Simulation summary

Crystal & Space group & Case & Theory & Remark & Result \\
\hline
rock-salt HfC & Fm-3m & +3% uniaxial strain along [001] & PET-OMAD-S (machine-learned potential) & - & lowest optical phonon at the zone centre (negative if imaginary) 293.9 cm⁻¹ \\
VTi2B6 & R-3m, No. 166 & - & WC & doubtful: it includes the strain energy of another functional's geometry & energy of mixing from TiB2 and VB2 in the P6/mmm structure 4.297 meV/atom \\